Simulation summary

Crystal & Symmetry & System & Functional & Remark & Electron effective mass [m0] \\
\hline
Ba₂ZrSnO₆ & P4/mmm, #123 & -0.5% uniaxial strain along [100] & DFT (PBEsol) & - & 0.31 \\
ordered In₀.₅Al₀.₅BN₂ & P-4m2, #115 & - & DFT (LDA) & - & 0.48 \\
CdSnO₂ & P4/nmm, #129 & at 2 GPa & GLLB-SC & - & 0.55 \\
AlNbO₄ & P-4m2, #115 & - & MS2 & doubtful & 0.71 \\
In4PAs3 & Cm & - & DFT (r2SCAN) & - & 0.02 \\
Cs₂S₃ & Cmc2₁, #36 & - & r2SCAN+D3(BJ) & - & 0.68 \\
ZnSnN₂ & R-3m, #166 & on the lattice of ZnGeN2 & DFT (LDA) & - & 0.31 \\
CaMg₂As₂ & P-3m1, #164 & - & DFT (PBEsol) & - & 0.36 \\
ordered GeS₀.₅Se₀.₅ & - & 2D sheet, -1% biaxial strain in its plane & DFT (PBEsol) & doubtful & 0.18 \\
ZrMo₂O₈ & - & 2D sheet, +0.5% biaxial strain in its plane & DFT (r2SCAN) & - & 0.66 \\
K₂SbNbO₆ & Pm, #6 & - & DFT (PBEsol) & doubtful: it relaxed to a cell whose proportions differ from the given one's by over 8% & 0.25 \\
In₂Ga₃AlP₆ & Cm, #8 & +1.6% biaxial strain in the (100) plane & DFT (PBEsol) & - & 0.13 \\
PbZrO₃ & P4mm, #99 & +3.6% biaxial strain in the (100) plane, other dimensions held & rVV10 & - & 0.36 \\
rock-salt BaSe & - & at 1.5 GPa & DFT (PBEsol) & - & 0.38 \\
HfZrO4 & P21/m & +4.5% shear strain between [100] and [010] & DFT (PBE) & - & 0.92 \\
ordered AlP₀.₂₅As₀.₅Sb₀.₂₅ & Pmm2, #25 & - & DFT (r2SCAN) & - & 0.29 \\
scheelite SrWO₄ & - & - & SCAN & - & 3.02 \\
ordered CsTlI₁.₅Cl₁.₅ & R3m, #160 & -0.5% biaxial strain in the (0001) plane & DFT (LDA) & - & 0.22 \\
ordered WS₀.₂₅Se₁.₇₅ & Pm, #6 & +0.5% biaxial strain in the (001) plane & GFN1-xTB (tight binding) & doubtful & 0.61 \\
Hf₃Si₃N₈ & P-6, #174 & - & DFT (PBE) & - & 0.43 \\
ordered Mg₂Ge₀.₅Si₀.₅O₄ & P3m1, #156 & - & DFT (PBE) & - & 0.41 \\
CdSnGe2O7 & C2 & - & DFT (r2SCAN) & - & 0.27 \\
PbSnBr₄ & P4/nmm, #129 & - & DFT (LDA) & - & 0.34 \\
InBN2 & R3m & - & SCAN & - & 0.19 \\